Simulation summary

With DFT-r2SCAN, we obtain for Pt on Ge's site in rutile GeO2 in P42/mnm (charge 0, atom: Ge with 6 O at 1.86 to 1.92 Å, 2.9 Å from the defect) a Bader charge of Ge (ground state) of 2.59 e and a change in the Bader charge of Ge (from the perfect crystal) of 0.01 e. With DFT-r2SCAN, we obtain for a substitutional Au impurity in diamond-cubic Ge in Fd-3m, cubic (at the measured lattice, charge +1, atom: Ge with 3 Ge at 2.42 to 2.47 Å and 1 Au at 2.48 Å, 2.5 Å from the defect) (remark: the ground state's spin is unsure) a Bader charge of Ge (ground state) of 0.17 e and a change in the Bader charge of Ge (from the perfect crystal) of 0.17 e. With DFT-r2SCAN, we obtain for substitutional Ge on the Ni site in amorphous Ni₅₀Zr₅₀ (mean of the per-site values) (remark: a learned potential made the glass) a Bader charge of Ge of -1.65 e, a Bader volume of Ge of 22.8 Å³, a magnetic moment of Ge of 0 μB and a distance from Ge to its nearest atom of 2.55 Å. Calculations on vacancy-mediated migration of Ge in HfC in Fm-3m, cubic (occupying the Hf lattice site, associated with a missing Hf atom) with DFT-r2SCAN yield a Bader charge of Ge (in the lowest state) of 0.72 e, a magnetic moment of Ge (in the lowest state) of 0 μB, a relaxation volume (in the lowest state) of -4.4 Å³ and a shortest Ge-C distance (in the lowest state) of 2.12 Å.